DFT results

PBEsol+SOC gives ErZrCo2 [Fm-3m] a magnetic moment per atom of 0.87 Bohr magnetons per atom.

MS1 gives TiRhCoGe [R3m] (+1.6% biaxial strain in the (0001) plane) a magnetic moment per atom of 0.00 Bohr magnetons per atom.

HSE gives Cs2RuCl5Br [I4mm] ([100] axis strained uniaxially by -0.75%) a magnetic moment per atom of 0.22 Bohr magnetons per atom.

MGGAC predicts that USn3 [P4/mmm] has a magnetic moment per atom of 0.00 Bohr magnetons per atom.